| formula | system | functional | remark | O 1s core-level shift from the substrate line (final-state part only) [eV] |
|---|---|---|---|---|
| hydroxylated wurtzite ZnO(0001), with 5.6 bridging OH per nm² | O atom (in C10H14InO4; bonded to C and In; one of 4 alike) of the adsorbed product of the step O-H* + In(acac)3 → O-In(acac)2* + Hacac, coverage 0.92 per nm² | r2SCAN ΔSCF on r2SCAN+rVV10 geometries | its lab check passed, but had no case like this; the slab has an unscreened polarization field; the product may have lower forms | 0.98 |